Computed values

Calculations on Nb₃ICl₇ (space group P3m1) with r2SCAN+rVV10 yield an elastic stiffness C11 of 99.7 GPa, an elastic stiffness C12 of 25.5 GPa, an elastic stiffness C13 of 3.0 GPa, an elastic stiffness C33 of 21.1 GPa, an elastic stiffness C44 of 3.2 GPa and an elastic stiffness C14 of -0.2 GPa.
With r2SCAN+rVV10, we obtain for C10H10Br2Cl4N2O2U (space group C2/m) a mean Bader atomic volume of nitrogen of 13.0 Å3, a mean Bader atomic volume of hydrogen of 5.0 Å3, a mean Bader atomic volume of uranium of 16.0 Å3, a mean Bader atomic volume of carbon of 10.4 Å3, a mean Bader atomic volume of oxygen of 19.1 Å3 and a mean Bader atomic volume of bromine of 36.6 Å3.